When an N vacancy with added 2 H near the interface of pseudomorphic Al0.25Ga0.75N on GaN(0001) (1.6 Å into the GaN from interface 1, the Ga face, (0001), of GaN against Al0.25Ga0.75N) is calculated with r2SCAN (remark: one site in one model; not checked against measurements), the passivation energy referenced to molecular H2 (negative = exothermic, EF at mid-gap of GaN) is 0.25 eV.
We ran r2SCAN on an As vacancy complexed with 2 H near the Al2O3/As-terminated GaAs(001) heterointerface (0.7 Å into the GaAs from interface 1, the upper As-terminated (001) face of GaAs against Al2O3) (remark: one site in one model; includes a wider rearrangement of the stack; the defect moves or rebonds away from this site; not checked against measurements) and found that its passivation energy referenced to molecular H2 (negative = exothermic, EF at mid-gap of GaAs) is -0.99 eV.
We ran HISS on N on Si's site with added H near the interface of pseudomorphic Si0.75Ge0.25 on Si(001) (7.2 Å into the Si from interface 1) (remark: one site in one model; not checked against measurements) and found that its passivation energy referenced to molecular H2 (negative = exothermic, EF at mid-gap of Si0.75Ge0.25) is -0.73 eV.
When a V_S–2H complex near the a-HfO2/monolayer MoS2 interface (1.5 Å into the monolayer MoS2 from interface 1) is calculated with HSE06+D3(BJ) (remark: one site in one model; the passivant doesn't stay bonded at the defect; its depth differs with its charge; not checked against measurements), the passivation reaction energy (negative = exothermic) with H2 molecules as the reservoir, EF at mid-gap of monolayer MoS2 is -2.78 eV.
When an O vacancy with added 2 H near the interface of amorphous SiO2 on amorphous InGaZnO4 (model 2) (5.7 Å into the amorphous SiO2 from interface 2) is calculated with r2SCAN (remark: one site in one model; includes a wider rearrangement of the stack; the passivant doesn't stay bonded at the defect; an unsure charge correction; its depth differs with its charge; not checked against measurements), the passivation reaction energy referenced to H2 molecules, with the Fermi level at mid-gap of amorphous InGaZnO4 (negative = exothermic) is -0.69 eV.
We ran HSE06 on H-decorated S_Si near the (001) Si–SiO2 interface (4.0 Å into the Si from interface 1) (remark: one site in one model; not checked against measurements) and found that its reaction energy ΔE for passivation with a reservoir of H2 molecules (Fermi level in the middle of the silicon band gap, negative when exothermic) is -0.63 eV.
We ran HSE06 on As on Ga's site with added H near the interface of Al2O3 on As-terminated In0.5Ga0.5As(001) (2.3 Å into the In0.5Ga0.5As from interface 1, the upper As-terminated (001) face of In0.5Ga0.5As against Al2O3) (remark: one site in one model; not checked against measurements) and found that its passivation energy referenced to molecular H2 (negative = exothermic, EF at mid-gap of In0.5Ga0.5As) is -0.19 eV.
When Mg on Ga's site with added H near the interface of Si3N4 on the polar faces of GaN (0.9 Å into the GaN from interface 1, the Ga face, (0001), of GaN against Si3N4) is calculated with HISS (remark: one site in one model; its depth differs with its charge; not checked against measurements), the passivation energy referenced to molecular H2 (negative = exothermic, EF at mid-gap of GaN) is -1.93 eV.
We ran HSE06 on carbon on the oxygen site with added hydrogen near the interface of a-HfO2 on a-InGaZnO4 (3.1 Å into the amorphous InGaZnO4 from interface 1) (remark: one site in one model; includes a wider rearrangement of the stack; an unsure charge correction; the passivant doesn't stay bonded at the defect; its depth differs with its charge; not checked against measurements) and found that its passivation reaction energy referenced to H2 molecules, with the Fermi level at mid-gap of amorphous InGaZnO4 (negative = exothermic) is -2.31 eV.
When the H-decorated V_S near the interface between amorphous Al2O3 and monolayer MoS2 (1.5 Å into the monolayer MoS2 from interface 1) is calculated with r2SCAN+rVV10 (remark: one site in one model; not checked against measurements), the passivation reaction energy (negative = exothermic) with H2 molecules as the reservoir, EF at mid-gap of monolayer MoS2 is -0.37 eV.
We ran r2SCAN on H-decorated C_Si near the (001) Si–Si3N4 interface (3.8 Å into the Si from interface 1) (remark: one site in one model; not checked against measurements) and found that its reaction energy ΔE for passivation with a reservoir of H2 molecules (Fermi level in the middle of the silicon band gap, negative when exothermic) is -0.41 eV.
We ran r2SCAN on V_O + H near the interface of a-Al2O3 on a-InGaZnO4 (0.4 Å into the amorphous Al2O3 from interface 2) (remark: one site in one model; the defect moves or rebonds away from this site; an unsure charge correction; a lower structure may be missing; the passivant doesn't stay bonded at the defect; its depth differs with its charge; not checked against measurements) and found that its passivation reaction energy referenced to H2 molecules, with the Fermi level at mid-gap of amorphous InGaZnO4 (negative = exothermic) is -1.53 eV.
We ran HISS on V_O + H near the interface of a-ZrO2 on a-Al2O3 (0.1 Å into the amorphous Al2O3 from interface 1) (remark: one site in one model; includes a wider rearrangement of the stack; a lower structure may be missing; the passivant doesn't stay bonded at the defect; its depth differs with its charge; not checked against measurements) and found that its passivation reaction energy referenced to H2 molecules, with the Fermi level at mid-gap of amorphous ZrO2 (negative = exothermic) is -1.01 eV.
When an O vacancy with added H near the interface of amorphous HfO2 on amorphous Al2O3 (0.1 Å into the amorphous Al2O3 from interface 1) is calculated with HSE06 (remark: one site in one model; the defect moves or rebonds away from this site; a lower structure may be missing; the passivant doesn't stay bonded at the defect; its depth differs with its charge; not checked against measurements), the passivation reaction energy referenced to H2 molecules, with the Fermi level at mid-gap of amorphous HfO2 (negative = exothermic) is -0.22 eV.